Computed values

When unstrained AlSb (F-43m) is measured, the band gap is 1.6 eV (300 K).
Q: What does DFT-HSE06 give for zinc blende aluminum antimonide (-2% isotropic strain within the (111) plane)?
A: The calculated E_gap is 1.6 eV.

Q: What does DD-r2SCANH give for AgZn2GaS4 (I-42m)?
A: The calculated E_gap is 3.2 eV.

Q: What does DFT-PBEsol give for RbRhS2 (R-3m) (using the KRhS2 cell parameters)?
A: The calculated E_gap is 1.0 eV.

Q: What does rVV10 give for ZrTaAu (P4/nmm)?
A: The calculated E_gap is 0.0 eV.

Q: What does DFT-HSE06 give for LaYCu2 (P4/mmm)?
A: The calculated E_gap is 0.0 eV.

Task: estimate the DFT-r2SCAN result for CaGa3Al (I4mm) (using the BaGa3Al cell parameters).
Answer: calculated E_gap 0.0 eV

Task: estimate the DFT-HSE06 result for ordered Sc0.5Al0.5N (Pmc21).
Answer: calculated E_gap 2.9 eV

Task: estimate the DFT-HSE06 result for ordered In0.5Al0.5P0.25As0.75 (P-4m2) (-1% isotropic strain within the (110) plane).
Answer: calculated E_gap 1.7 eV

Task: estimate the TASK result for Be2Br3I (Cm) (on the lattice of Be2Cl3I).
Answer: calculated E_gap 6.8 eV

Task: estimate the DFT-HSE06 result for ordered In0.5Al0.5Sb0.25As0.75 (Cm).
Answer: calculated E_gap 1.0 eV

Q: What does DFT-HSE06 give for Ba2ZnO2ClBr (I4mm)?
A: The calculated E_gap is 2.8 eV.

Task: estimate the DFT-PBEsol result for BaSe2 (I4/mcm).
Answer: calculated E_gap 0.7 eV

Task: estimate the DFT (LDA) result for AgSc2In (P4/mmm) (on the lattice of MgSc2In).
Answer: calculated E_gap 0.0 eV

Task: estimate the HSE12s result for Ca2Pd3 (Immm).
Answer: calculated E_gap 0.0 eV

Task: estimate the rMS-RPBEl result for WPdNi2Ge2 (P4mm).
Answer: calculated E_gap 0.0 eV

As measured, GaSb0.5As0.5 (alloy, F-43m) has a band gap of 0.81 eV.
Task: estimate the DFT-r2SCAN result for ordered GaSb0.5As0.5 (Cm).
Answer: calculated E_gap 0.3 eV